Simulation summary

LAK ΔSCF on r2SCAN geometries predicts that a Zn atom (with a share of the trapped electrons; neighbours O at 1.97, 2.17 and 2.19 Å; nearest metal Zn at 2.43 Å; 3.58 Å from the defect) at interstitial H (charge -1; as a hydroxyl; nearest metals Zn at 2.6 Å, In at 2.8 Å, Ga at 2.9 Å, Ga at 2.9 Å and In at 3.1 Å) in reduced-density amorphous InGaZnO4 (ρ = 5.53 g cm⁻³) (remark: not checked against measurements; a learned potential made the glass; it may ionize in a larger cell; metals trap two of the electrons, and in HSE06 such forms are almost never as stable as charge +1; without the cell's charged background, about 0.2 eV higher per unit of positive charge) has a ΔEB(Zn 2p) with respect to the pristine-film Zn average of -0.62 eV.
DFT (PBEsol) predicts that the band of the symmetric C-H stretch of CH3 bonded to Si (2 modes per cell) at the reacting site after the step O-H* + SiMe2(NMe2)2 → O-SiMe2(NMe2)* + HNMe2 on α-cristobalite SiO2(101) surface with 4.9 single silanol groups per nm² (cell area 1.6 nm²) (remark: the product may have lower forms) has an average length of the bonds undergoing the stretching vibration of 1.104 Å.